Simulation summary

Q: What does harmonic transition-state theory on RPBE//rev-vdW-DF2 give for SiCl$_{3}$I* dissociation to SiCl$_{3}$* + I* on Si-terminated IrSi(011) (cell axes ordered b < a < c) (remark: the reactant is unbound in this method, so this means little)?
A: The log10 of the forward rate constant in s⁻¹ at 200 °C is 8.3, the log10 of the forward rate constant in s⁻¹ at 300 °C is 9.1 and the log10 of the forward rate constant in s⁻¹ at 400 °C is 9.6.

Task: estimate the DFT (r2SCAN) result for an O atom (bonded to 1 In and 2 Ga; 3.07 Å from the defect) at an O vacancy (charge 0; the missing O was bonded to 1 In, 1 Ga and 1 Zn; nearest metals Ga at 1.4 Å, Zn at 1.8 Å, In at 2.2 Å, Zn at 3.0 Å and In at 3.5 Å) in low-density amorphous structure of InGaZnO$_{4}$ at 5.24 grams per cubic centimetre (remark: such values missed their lab check; a learned potential made the glass).
Answer: C_Q(¹⁷O) 5.33 MHz and quadrupolar asymmetry parameter η$_{Q}$ 0.33

Q: What does DLPNO-CCSD(T)/CBS//B3LYP-D4 plus ωB97M-V/SMD solvation give for aqueous-phase scission of the boron–nitrogen bond in B(OH)$_{2}$-NHSiH$_{3}$ (a molecular model for SiBN) by the HF$_{2}$⁻ ion (3 further explicit waters, etchant at 1 mol/L, an alternative to the lowest path found, associative path) (remark: this method missed its lab check)?
A: The Gibbs free energy barrier at 25 °C (largest rise from the reactants or any preceding minimum) is 93.0 kJ mol⁻¹.

Task: estimate the RPBE-D3//r2SCAN+rVV10 result for AlMe2Cl adsorbed on bare monoclinic ZrO2(001) (coverage 0.93 per nm², reacted: split into AlC2H6 (on O) and Cl (on Zr), 1 Al-Cl bond opened) (remark: not checked against measurements; counts from the monomer, though the vapour can be largely dimers; the surface is metastable, as it has a lower form; other products may be lower).
Answer: reaction energy for chemisorption from the gas, with reaction at the surface (negative = exothermic) -3.04 eV

Task: estimate the r2SCAN on HSE06 geometries result for H in an interstitial position neighboring P on the Si site (H$_{\mathrm{i}}$–P$_{\mathrm{Si}}$) in sinoite (disilicon dinitride oxide) (charge -1, spin 1/2, about C1 symmetry, nucleus: N with 2 Si at 1.64 to 1.65 Å, 2.76 Å from the atom with the most spin) (remark: this charge is never the stable one; in a test radical the isotropic part was over 25% off the all-electron value).
Answer: a$_{iso}$(¹⁴N) 20.9 MHz and b(¹⁴N) in A∥ = a + 2b 3.12 MHz

Task: estimate the harmonic transition-state theory on optB88-vdW//rev-vdW-DF2 result for the reaction RhCl(CO)2* + BH2* → Rh(CO)2* + BH2Cl* on Rh(111) (remark: the same calculation in rev-vdW-DF2 missed its lab check on barriers).
Answer: log10 of the forward rate constant in s⁻¹ at 200 °C, per site at unit coverages 5.4, log10 of the forward rate constant in s⁻¹ at 300 °C, per site at unit coverages 6.6, log10 of the forward rate constant in s⁻¹ at 400 °C, per site at unit coverages 7.4 and lg(k$_{rev}$/s⁻¹) at 300 °C, site-normalised, unit coverages 9.3

Task: estimate the r2SCAN+rVV10//rev-vdW-DF2 result for NbCp2 adsorbed on Si-terminated NbSi2(10-12) (remark: the same calculation in rev-vdW-DF2 missed its lab check).
Answer: formation energy (reference species: Nb(s), CH$_{4}$(g), H$_{2}$(g)) 10.56 eV

Task: estimate the RPBE result for the Σ3 (110)/(114)[1-10] ATGB in CsCl-type RuAl (remark: not checked against measurements).
Answer: excess energy of the grain boundary per unit area 1.332 J m⁻²